Calculated properties

a 5-atom Ta cluster on bare θ-TaN(0001), ending in Ta, lowest form found, unreacted with the surface by RPBE (remark: the same calculation in r2SCAN+rVV10 missed its lab check) => E_b = [n E_adatom/slab − E_cluster/slab − (n − 1) E_slab]/n 0.70 eV, energy cost of splitting off one atom as an isolated adatom 0.90 eV, energy per metal atom referenced to the bulk phase of the metal 0.59 eV, energy released per atom on forming the adsorbed cluster from free gas-phase atoms (positive if exothermic) 6.88 eV, dissociation energy into adsorbed 3-atom and 2-atom clusters 0.88 eV
a 4-atom Cu cluster on TiN(111), with a full layer of NH in the places of the next N, lowest form found, unreacted with the surface by DFT (PBEsol) (remark: the same calculation in r2SCAN+rVV10 missed its lab check; an idealized termination) => E_b = [n E_adatom/slab − E_cluster/slab − (n − 1) E_slab]/n 0.14 eV, energy cost of splitting off one atom as an isolated adatom 0.16 eV, energy per metal atom referenced to the bulk phase of the metal 1.57 eV, energy released per atom on forming the adsorbed cluster from free gas-phase atoms (positive if exothermic) 2.50 eV, dissociation energy into adsorbed 2-atom and 2-atom clusters 0.41 eV
Zn_4 cluster on Si(111):H with each top-layer Si atom bonded to one H, best structure from the search, no reaction with the substrate by HSE06+D3(BJ)//r2SCAN+rVV10 (remark: the same calculation in r2SCAN+rVV10 missed its lab check) => E_b = [n E_adatom/slab − E_cluster/slab − (n − 1) E_slab]/n 0.10 eV, energy released per atom on forming the adsorbed cluster from free gas-phase atoms (positive if exothermic) 0.36 eV, dissociation energy into adsorbed 2-atom and 2-atom clusters 0.18 eV
6-atom Mo cluster on α-cristobalite SiO2(101) at 4.9 F nm⁻², best structure from the search, no reaction with the substrate by rev-vdW-DF2 (remark: the same calculation in r2SCAN+rVV10 missed its lab check; rests on an intact structure that is metastable against reacting with the surface) => E_b = [n E_adatom/slab − E_cluster/slab − (n − 1) E_slab]/n 3.69 eV, energy cost of splitting off one atom as an isolated adatom 4.90 eV, energy per metal atom referenced to the bulk phase of the metal 2.87 eV, energy released per atom on forming the adsorbed cluster from free gas-phase atoms (positive if exothermic) 3.89 eV, dissociation energy into adsorbed 4-atom and 2-atom clusters 5.20 eV, dissociation energy into adsorbed 3-atom and 3-atom clusters 6.85 eV
5-atom Zn cluster on the bare α-Al2O3(0001) surface, best structure from the search, no reaction with the substrate by DFT (PBEsol) (remark: the same calculation in r2SCAN+rVV10 missed its lab check; the flat form isn't level) => E_b = [n E_adatom/slab − E_cluster/slab − (n − 1) E_slab]/n 0.56 eV, energy cost of splitting off one atom as an isolated adatom 0.98 eV, energy per metal atom referenced to the bulk phase of the metal 0.73 eV, energy released per atom on forming the adsorbed cluster from free gas-phase atoms (positive if exothermic) 0.85 eV, dissociation energy into adsorbed 3-atom and 2-atom clusters 1.39 eV
a 4-atom Cu cluster on monolayer MoS2, lowest form found, unreacted with the surface by HSE06+D3(BJ)//r2SCAN+rVV10 (remark: the same calculation in r2SCAN+rVV10 missed its lab check) => E_b = [n E_adatom/slab − E_cluster/slab − (n − 1) E_slab]/n 0.60 eV, energy released per atom on forming the adsorbed cluster from free gas-phase atoms (positive if exothermic) 2.06 eV, dissociation energy into adsorbed 2-atom and 2-atom clusters 1.48 eV
graphene-supported Fe_5 cluster, best structure from the search, no reaction with the substrate by rev-vdW-DF2 (remark: the same calculation in r2SCAN+rVV10 missed its lab check) => E_b = [n E_adatom/slab − E_cluster/slab − (n − 1) E_slab]/n 1.78 eV, energy cost of splitting off one atom as an isolated adatom 2.32 eV, energy per metal atom referenced to the bulk phase of the metal 2.38 eV, energy released per atom on forming the adsorbed cluster from free gas-phase atoms (positive if exothermic) 2.65 eV, dissociation energy into adsorbed 3-atom and 2-atom clusters 3.09 eV
a 4-atom Ir cluster on Ru(0001), lowest form found, unreacted with the surface by r2SCAN+rVV10 (remark: this method missed its lab check; a larger cell may hold a lower, longer shape) => E_b = [n E_adatom/slab − E_cluster/slab − (n − 1) E_slab]/n 0.45 eV, energy cost of splitting off one atom as an isolated adatom 0.70 eV, energy per metal atom referenced to the bulk phase of the metal 0.99 eV, energy released per atom on forming the adsorbed cluster from free gas-phase atoms (positive if exothermic) 6.58 eV, dissociation energy into adsorbed 2-atom and 2-atom clusters 0.98 eV